{"formula": "gas-phase dissociative electron attachment e⁻ + c-C4F7 → C4F6⁻ (SMILES FC1(F)[C]C(F)(F)C1(F)F) + F", "case": "parent molecule: heptafluorocyclobutyl radical", "xc": "B2GP-PLYP-D3(BJ)//ωB97X-D3(BJ)", "remark": "not checked against measurements", "thermodynamic threshold energy at 0 K [eV]": 2.15}
{"formula": "wurtzite AlN with Zn on 12.5% of the cation sites and Ti on 12.5% of the cation sites", "case": "stress-free, one quasi-random Al36Zn6Ti6N48 cell, single domain", "xc": "r²SCAN", "remark": "not checked against measurements", "piezoelectric coefficient e33 [C/m2]": 1.67, "piezoelectric coefficient e31 [C/m2]": -0.57, "piezoelectric coefficient e15 [C/m2]": -0.23, "e31,f [C/m2]": -1.21}
{"formula": "free pair of neutral chlorine and argon atoms", "case": "head-on approach along the lowest potential curve found, at the stated c.m. energy", "xc": "scalar-relativistic LDA", "remark": "not checked against measurements", "r_min at 1000 eV [Å]": 0.4461, "r_min at 3000 eV [Å]": 0.2858}
{"formula": "InGaZnO₄ in the amorphous phase", "case": "O atom (bonded to 2 In, 1 Ga and 1 Zn; 2.50 Å from the defect) at an O vacancy holding two H (charge +2; as one H on metal and a hydroxyl; the missing O was bonded to 2 In, 1 Ga and 1 Zn; nearest metals Ga at 2.0 Å, In at 2.2 Å, Zn at 2.5 Å, In at 2.5 Å and Zn at 3.2 Å)", "xc": "LAK on r²SCAN geometries", "remark": "such values missed their lab check; a learned potential made the glass", "electric quadrupole coupling constant C_Q of the O-17 nucleus [MHz]": -2.16}
{"formula": "P-doped Ge (Fd-3m, 6.8×10²⁰ cm⁻³, 1.56 at.% substitutional P)", "case": "periodic charge-neutral doping, pristine r2SCAN lattice constants, SOC not included, using the L-valley conduction band edge", "xc": "TASK on r²SCAN geometries", "remark": "not checked against measurements", "energy of the Γ valley above the CBM (undoped) [eV]": -0.077, "change with doping in the energy of the zone-centre valley relative to the conduction band edge [eV]": -0.011, "EΔ − E_CBM (undoped, valley at k = 0.81 kX) [eV]": 0.439, "doping-induced shift of the conduction band valley at 0.81 of the way from Γ to X relative to the band edge [eV]": -0.010}
{"formula": "bare Ru(0001)", "case": "C atom (in C5H7CuO2; bonded to 3 H and C; C-C 1.51 Å) of the adsorbed product of the step Cu(acac)2 → Cu(acac)* + acac*, coverage 0.99 per nm²", "xc": "PBEsol ΔSCF on r²SCAN+rVV10 geometries", "remark": "its lab check passed, but had no case like this; the product may have lower forms", "binding energy of the C 1s photoemission line (zero at the Fermi level, calibrated using one measured line) [eV]": 284.78}
{"formula": "NaTl", "sg": "Fd-3m", "case": "r2SCAN structure", "xc": "PBEsol + Boltzmann transport with a constant mean free path", "remark": "not checked against measurements; the lattice has imaginary phonons at 295 K in one or more functionals", "transverse Lorentz-force magnetoresistance Δρ/ρ (mean over three axes, B × MFP = 100 T nm) [%]": 3.0, "transverse Lorentz-force magnetoresistance Δρ/ρ (mean over three axes, B × MFP = 1000 T nm) [%]": 84, "orbital Δρ/ρ (B ∥ I, three-axis average, Bℓ = 100 T nm) [%]": 1.9, "orbital Δρ/ρ (B ∥ I, three-axis average, Bℓ = 1000 T nm) [%]": 38}
{"formula": "cubic indium phosphide", "sg": "F-43m", "case": "Fᵢ, charge state -1", "xc": "r²SCAN + T-matrix", "remark": "not checked against measurements; the defect's scattering is probably a little low; a weak resonance can come from the cell's size", "resonant frequency of phonon–defect scattering [THz]": 3.1}
{"formula": "carbon-doped oxide (SiCOH) with two CH3 for every three Si (amorphous Si₂₇C₁₈O₄₅H₅₄ model)", "case": "reaction Si-O + H2 → Si-H + H-O of one molecule with one Si-O bond, for one representative 1.64 Å Si–O bond, attacked Si coordinated by 3 O and 1 C, leaving O by 2 Si, Si–O–Si angle 138°", "xc": "PBE0-D3(BJ) on r²SCAN+rVV10 geometries", "remark": "not checked against measurements; the glass is a bond-switching model", "reactant complex energy with respect to the isolated molecule and the empty glass [eV]": -0.08}
{"formula": "gaseous RuF(CO)3⁻", "case": "singlet, anion of: tricarbonylfluororuthenium", "xc": "ωB97X-D3(BJ)", "widest C–Ru–F angle [degrees]": 169}
{"formula": "amorphous oxide with a metal composition of In:Ga:Zn = 2:2:1", "case": "O atom (bonded to 2 In and 2 Zn; 3.12 Å from the defect) at interstitial H (charge -1; as H on metal; nearest metals In at 1.8 Å, Ga at 1.9 Å, Zn at 3.3 Å, In at 3.4 Å and In at 3.4 Å)", "xc": "r²SCAN", "remark": "not checked against measurements; a learned potential made the glass; usually not the lowest form at this charge; includes a lasting rearrangement of the glass; without the cell's charged background, about 0.2 eV higher per unit of positive charge; with the core hole its sign may differ", "O 1s binding energy shift without final-state effects, relative to the O average in the defect-free film [eV]": -0.16, "O 1s binding energy shift in the initial-state approximation, relative to the same atom without the defect [eV]": -0.03}
{"formula": "a-TiO₂ (4.1 OH/nm²)", "case": "reaction [C6H6N]* + Ti(NMe2)4 → NMe2* + [C6H6N]Ti(NMe2)3 (Ti(NMe2)4 = tetrakis(dimethylamido)titanium) at a full inhibitor layer of aniline (bound by aniline + OH* → C6H6N* + H2O; 2.7 per nm²), less one molecule per cell,, 1.46 nm² slab cell, gas phase at 10 Pa", "xc": "transition-state theory on r²SCAN+rVV10", "remark": "not checked against measurements; one patch of a glass that a learned potential made; with estimated vibrations", "Arrhenius activation energy for desorption of the gaseous product at 250 °C [eV]": 1.04, "log10(ν_des / s⁻¹) of the gaseous product at 250 °C": 20.3, "log10[k_des(product) (s⁻¹)] at 250 °C": 10.2}
{"formula": "Si₃Ge (space group P-4m2) with 4.17% of the Si atoms replaced by C (1.5×10²¹ cm⁻³)", "case": "ordered alloy, periodic array of neutral dopants, site beside 4 Si, at the undoped r2SCAN lattice, site symmetry -42m, no spin-orbit coupling", "xc": "TASK on r²SCAN geometries", "remark": "not checked against measurements; another form is close in energy, and other methods may prefer it", "conduction electron group velocity as a fraction of the undoped band's at the filling level for one electron per dopant atom, corrected for folding by the dopant superlattice": 0.96, "unfolded CB spectral weight at EF assuming 1 e⁻ per dopant [%]": 91, "fraction of conduction-band weight on carbon at the level one electron per dopant would fill to [%]": 1.8, "pre-doping CB weight on the replaced atom at EF for 1 e⁻ per dopant [%]": 2.0}
{"formula": "RP-type layered perovskite Ca₄Sn₃O₁₀", "case": "P21/c symmetry, relaxed to zero stress, a ≤ b along the ideal RP parent axes", "xc": "r²SCAN+rVV10", "remark": "not checked against measurements; the Ruddlesden-Popper cell can't hold tilts that may lower it", "average M–X–M angle between connected octahedra [degrees]": 146.6, "maximum deviation of the cell angles from 90° [degrees]": 1.7}
{"formula": "the reaction SiFN(CH3)2* → N(CH3)2* + SiF* on Si-terminated Mo3Si(110)", "xc": "optB88-vdW//rev-vdW-DF2", "remark": "not checked against measurements", "reaction energy with each species adsorbed separately [eV]": 0.43}
{"formula": "MgCuSn", "sg": "F-43m", "case": "r2SCAN-relaxed structure", "xc": "PBEsol + Boltzmann transport with a constant mean free path", "remark": "the same calculation in r2SCAN missed its lab check", "weak-field ordinary Hall coefficient at 295 K [×10⁻¹⁰ m³/C]": 1.88}
{"formula": "clean C54-TiSi₂(001) slab", "case": "C atom (bonded to 3 H and C; C-C 1.52 Å) of intact adsorbed acetylacetone (enol), areal coverage of 0.64 per square nanometer", "xc": "PBEsol ΔSCF on r²SCAN+rVV10 geometries", "remark": "not checked against measurements; the thin slab distorts; the surface is metastable, as it has a lower form", "core-level C 1s binding-energy shift (relative to C bonded to 3 H and C in gaseous Hacac, 1.49 Å from its heavy neighbour, after adding the adsorbate-free surface's work function) [eV]": -2.17}
{"formula": "a C dangling bond (backed by three Si) near the interface of SiO2 on the polar faces of 4H-SiC", "case": "0.8 Å into the 4H-SiC from interface 2, the C face, (000-1), of 4H-SiC against SiO2, total charge +1, reaction: C-H + H in a bond of the channel → bare C + H2", "xc": "HISS", "remark": "one path at one site in one model; an end point may not be fully relaxed; more than one step, with one saddle converged; the same calculation in HSE06 missed its lab check", "barrier height for the reverse reaction [eV]": 0.40}
{"formula": "SiSiSi on Ir(211)", "xc": "rev-vdW-DF2", "remark": "this method missed its lab check; an adsorbate's atoms are at most weakly bonded to each other", "E_f (vs. SiH₄(g), H₂(g)) [eV]": -6.51}
{"formula": "one Mo adatom at the triangular-microfaceted B step of the Pt(111) surface", "xc": "PBEsol", "remark": "the adatom is metastable, as it's lower once it enters or rearranges the surface", "first-neighbour Pt distance at the step foot [Å]": 2.49, "Bader charge at the step's foot [e]": 1.05, "absolute value of the Hirshfeld magnetic moment at the step's foot [Bohr magnetons]": 0.00}
{"formula": "Si₂N₂O glass", "case": "one Kr atom, at one cell's bottleneck, in a ring of 6 Si, 5 N and 1 O atoms, centred 1.81 Å from the nearest atom of the undisturbed glass, closest contact Kr to N 2.46 Å, at the transition state", "xc": "r²SCAN+rVV10", "remark": "a learned potential made the glass", "net Bader charge of the krypton atom [e]": -0.03, "largest shift in position of a host atom [Å]": 0.66, "E_strain (glass) [eV]": 2.45}
{"formula": "gas-phase oxidative addition Rh(C2H4)Cp + H2 → RhH2(C2H4)Cp", "xc": "PW6B95-D3(BJ)//ωB97X-D3(BJ)", "remark": "the same calculation in ωB97M-V missed its lab check on transition metals' reaction enthalpies", "heat of reaction ΔH at 298 K [kJ mol⁻¹]": -99.5}
{"formula": "W(110) clean surface", "case": "reaction N2H4 → NH2* + NH2* (dissociative adsorption), lateral cell area of 1.13 nm²", "xc": "rev-vdW-DF2//r²SCAN+rVV10", "remark": "r2SCAN+rVV10 missed its lab check on barriers", "Ea from the adsorbed state [eV]": 0.25, "ΔE‡ measured from the infinitely separated reactants [eV]": -1.59, "activation energy for the back reaction [eV]": 2.43}
{"formula": "molybdenum disilicide", "sg": "I4/mmm", "case": "free-standing (110) nanofilm (thickness 1.81 nm), 8 atomic planes, ordered array of 5.6 O adatoms per nm² on the upper surface, at 300 K, current flow in the [1-10] direction", "xc": "PBEsol on rescaled r²SCAN geometries", "remark": "not checked against measurements", "ballistic conductance per unit width for a Fermi level shift of -0.2 eV [G₀/nm]": 5.07, "ballistic conductance per unit width for a Fermi level shift of -0.1 eV [G₀/nm]": 4.70, "ballistic conductance per unit width for a Fermi level shift of +0.1 eV [G₀/nm]": 7.32, "ballistic conductance per unit width for a Fermi level shift of +0.2 eV [G₀/nm]": 6.97}